Calculated properties

We ran HSE on hole transport in monoclinic praseodymium pentaphosphide (P2$_{1}$/m) and found that its thermoelectric power at room temperature and a carrier density of 1e+18 cm⁻³ is 462 μV K⁻¹, its thermoelectric power at room temperature and a carrier density of 1e+19 cm⁻³ is 269 μV K⁻¹, its thermoelectric power at room temperature and a carrier density of 1e+20 cm⁻³ is 112 μV K⁻¹ and its thermoelectric power at room temperature and a carrier density of 1e+21 cm⁻³ is 45 μV K⁻¹.